| formula | space group | system | functional | remark | direct MPE electron capture cross section at 300 K (initial charge -3) [cm²] |
|---|---|---|---|---|---|
| monoclinic HfO2 | P21/c | Tc on Hf's site, net spin 0 μB at charge -3 and 1 μB at charge -4, in a metastable form at charge -3 | HISS + one-dimensional multiphonon theory with HSE06 coupling | one charge is never the lowest (negative U); a lower electronic state was found; the repulsion is overstated; such values missed their lab check badly, and real capture can be far faster | 7.2e-23 |